First-principles data

| compound | symmetry | case | method | remark | result |
|---|---|---|---|---|---|
| Al3Co2RhHf3(10-10) surface | P-62m, No. 189 | 17.8 Å slab | DFT-PBEsol | - | DOS within ~0.2 eV of E_F 0.719 states/eV per atom |
| Zr3Mg(001) surface | Pmmn, No. 59 | 11.0 Å slab | r2SCAN+SOC | - | DOS within ~0.2 eV of E_F 0.878 states/eV per atom |
| Zn4Ag(100) surface | C2/m, No. 12 | 11.8 Å slab | r2SCAN+D4 | - | DOS within ~0.2 eV of E_F 0.251 states/eV per atom |
| Al4Ir3 | R-3m, No. 166 | - | r2SCAN+rVV10+SOC | - | DOS within ~0.2 eV of E_F 0.407 states/eV per atom |
| V2Ti2ZrN5 | I4/mmm, No. 139 | - | r2SCAN+rVV10 | - | DOS within ~0.2 eV of E_F 0.553 states/eV per atom |
| CuPdCa3(010) surface | P21/m, No. 11 | 8.3 Å slab | DFT-r2SCAN | - | DOS within ~0.2 eV of E_F 0.547 states/eV per atom |
| CuSn4 | P4/nbm | (101) surface, 8.6 Å film | DFT (LDA) | doubtful | DOS within ~0.2 eV of E_F 0.380 states/eV per atom |
| AlNi4 | - | slab cut parallel to the (001) plane, thickness: approx. 7 Å | DFT-PBEsol | doubtful: a missing or small moment may come from starting with too little spin, or none | DOS within ~0.2 eV of E_F 1.622 states/eV per atom |
| Al3CuY2(10-10) surface | P63/mmc, No. 194 | 9.5 Å slab | DFT-HSE06 | - | DOS within ~0.2 eV of E_F 0.548 states/eV per atom |
| Au2GeSb | Pmmn | (001) surface, 14.8 Å film | DFT-r2SCAN | doubtful | DOS within ~0.2 eV of E_F 0.396 states/eV per atom |
| W3Ta4(010) surface | Cm, No. 8 | 6.4 Å slab | HSEsol | - | DOS within ~0.2 eV of E_F 0.757 states/eV per atom |
| Co3TaTi2(001) surface | Imma, No. 74 | 17.6 Å slab | DFT-PBEsol | - | DOS within ~0.2 eV of E_F 0.911 states/eV per atom |
| MnGe2 | I4/mcm, No. 140 | - | optB86b-vdW | - | DOS within ~0.2 eV of E_F 0.591 states/eV per atom; near-E_F spin polarization -9.39 %; maximum atom-resolved spin moment 1.726 Bohr magnetons |
| Ir5Ti(100) surface | Cmmm, No. 65 | 7.6 Å slab | HISS | - | DOS within ~0.2 eV of E_F 0.692 states/eV per atom |
| Pt2YLa(010) surface | Amm2, No. 38 | 11.5 Å slab | DFT-r2SCAN | - | DOS within ~0.2 eV of E_F 0.737 states/eV per atom |
| Ir3Si2 | P-3m1 | (11-20) surface, 4.0 Å film | DFT (LDA) | - | DOS within ~0.2 eV of E_F 1.019 states/eV per atom |
| Zr5RuCo4 | P4/mmm | - | r2SCAN+rVV10 | - | DOS within ~0.2 eV of E_F 0.516 states/eV per atom; near-E_F spin polarization 59.29 %; maximum atom-resolved spin moment 1.484 Bohr magnetons |
| Ru2BaAs2 | - | slab cut parallel to the (101) plane, ca. 8 Å thick, in the ordered crystal's own setting, outermost As sites occupied by Sb | DFT-PBEsol | - | DOS within ~0.2 eV of E_F 1.005 states/eV per atom |
| Ga5Sc4Ca(110) surface | P4/mmm, No. 123 | 4.8 Å slab | DFT-r2SCAN | - | DOS within ~0.2 eV of E_F 0.594 states/eV per atom |
| AlNbC2 | R-3m | (11-20) surface, 9.3 Å film | DFT-HSE06 | - | DOS within ~0.2 eV of E_F 0.120 states/eV per atom |
| Al4NiLa2Ge2(100) surface | I4/mmm, No. 139 | 8.5 Å slab | DFT-PBEsol | - | DOS within ~0.2 eV of E_F 0.561 states/eV per atom |
| Zn2Cu4Y3(010) surface | C2/m, No. 12 | 6.4 Å slab | vdW-DF3-opt2 | - | DOS within ~0.2 eV of E_F 0.718 states/eV per atom |
| Sr3Al2SnGe | Imm2 | - | v2-sregTM | - | DOS within ~0.2 eV of E_F 0.290 states/eV per atom |
| Ni6Ir2Mn(001) surface | P-1, No. 2 | 10.8 Å slab | DFT-PBEsol | not the ground state | DOS within ~0.2 eV of E_F 1.682 states/eV per atom; near-E_F spin polarization -4.41 %; maximum atom-resolved spin moment 2.521 Bohr magnetons |
| Ca2FeN2 | C2/m | (001) surface, 16.9 Å film | DFT-PBEsol | not the ground state | DOS within ~0.2 eV of E_F 0.278 states/eV per atom; near-E_F spin polarization 2.98 %; maximum atom-resolved spin moment 1.581 Bohr magnetons |
| Ta5Ga3 | - | (100) film, about 10 Å thick, with Ge for the outermost Ga | DFT-PBEsol | - | DOS within ~0.2 eV of E_F 0.710 states/eV per atom |
| Au4Ca5Ge(110) surface | P4/mmm, No. 123 | 7.5 Å slab | DFT-r2SCAN | - | DOS within ~0.2 eV of E_F 0.522 states/eV per atom |
| IrSr2(110) surface | Fm-3m, No. 225 | 10.1 Å slab | DFT-PBEsol | - | DOS within ~0.2 eV of E_F 0.980 states/eV per atom |
| In2IrLa(001) surface | Cmcm, No. 63 | 4.1 Å slab | DFT-HSE06 | - | DOS within ~0.2 eV of E_F 1.055 states/eV per atom |
| LiO3 | Imm2 | (010) surface, 9.9 Å film | DFT-HSE06 | - | DOS within ~0.2 eV of E_F 0.136 states/eV per atom |
| Nb2Ru6B | Fm-3m | (111) surface, 9.1 Å film | DFT-r2SCAN | - | DOS within ~0.2 eV of E_F 1.007 states/eV per atom |
| In4Cu(001) surface | P4/nbm, No. 125 | 11.5 Å slab | SG4 | - | DOS within ~0.2 eV of E_F 0.488 states/eV per atom |